Simulation summary

[optB88-vdW//rev-vdW-DF2] elementary step AlHCl₂* + * → AlHCl* + Cl* on Co(0001) (remark: the same calculation in rev-vdW-DF2 missed its lab check; a bond is so stretched that an adsorbate may be little more than its pieces; the saddle has no imaginary mode on a rigid slab): activation barrier from the adsorbed reactant = 0.02 eV
[RPBE//rev-vdW-DF2] dissociation of adsorbed cyclo[C(CH₂CH₃)(SiI₃)CHCHCHCH] into adsorbed EtCp and adsorbed SiI₃ on Ni/Si-terminated NiSi(010), with axes b < a < c (remark: the surface itself rearranges; may include a sideways shift of the top layer, which this method favours): activation barrier from the adsorbed reactant = 0.29 eV
[optB88-vdW//rev-vdW-DF2] the reaction Rh(CH2CHCHCH2)(Cp)* → Rh(CH2CHCHCH2)* + (Cp)* on Rh(211) precovered with 7.9 NH per nm², 1.78 nm² cell (remark: the same calculation in rev-vdW-DF2 missed its lab check on clean surfaces' barriers): activation barrier from the adsorbed reactant = 0.54 eV, energy of the transition state relative to the gas-phase reactant = -0.61 eV
[optB88-vdW//rev-vdW-DF2] splitting of chemisorbed SiF₂I₂ into adsorbed SiF₂I and an iodine adatom on Si-terminated Mo₅Si₃(110) (remark: the same calculation in rev-vdW-DF2 missed its lab check): activation barrier from the adsorbed reactant = 0.13 eV, energy of the transition state relative to the gas-phase reactant = -0.49 eV
[rev-vdW-DF2] Al(CH₃)₂I* dissociation to Al(CH₃)₂* + I* on the (110) face of Al-terminated D0₂₃ (ZrAl3-type) ZrAl₃ (remark: this method missed its lab check): activation barrier from the adsorbed reactant = 0.06 eV, energy of the transition state relative to the gas-phase reactant = -1.43 eV
[r2SCAN+rVV10//rev-vdW-DF2] the reaction Si2Cl6* → 2 SiCl3* on Si-terminated IrSi(011) (axes b < a < c) precovered with 7.6 Cl per nm², 1.57 nm² cell (remark: the same calculation in rev-vdW-DF2 missed its lab check on clean surfaces' barriers; the layer rearranges into a higher form than its reference, and a lower one may exist; only an estimate, as no saddle converged): activation barrier from the adsorbed reactant = 3.85 eV, energy of the transition state relative to the gas-phase reactant = 3.40 eV
[r2SCAN+rVV10//rev-vdW-DF2] reaction SiH3N(CH3)2* → SiH2N(CH3)2* + H* on Si-terminated MnP-type RhSi(011) (axes b < a < c) precovered with 3.8 CH2CHCH2 per nm², slab cell with a surface area of 1.58 nm² (remark: the same calculation in rev-vdW-DF2 missed its lab check on clean surfaces' barriers; the layer rearranges into a higher form than its reference, and a lower one may exist; an adsorbed state may be short-lived; it may split as it lands; the layer has a lower arrangement that the search missed): activation barrier from the adsorbed reactant = 0.01 eV
[r2SCAN+rVV10//rev-vdW-DF2] SiH₂I₂* → SiH₂I* + I* on Co/Si-terminated CoSi(100) with 1.9 Cp/nm² preadsorbed, slab cell with a surface area of 1.56 nm² (remark: the same calculation in rev-vdW-DF2 missed its lab check on clean surfaces' barriers; it may split as it lands; the barrier may be too high, as the path starts above the reactants' lowest state; the slab's lower magnetic state isn't used): activation barrier from the adsorbed reactant = 0.69 eV